DFT results

Within DD-RSH-CAM, KCuCl2 (I-42d, #122) (biaxially strained by +0.75% in the (001) plane) is found to have a calculated smallest direct gap of 5.266 eV.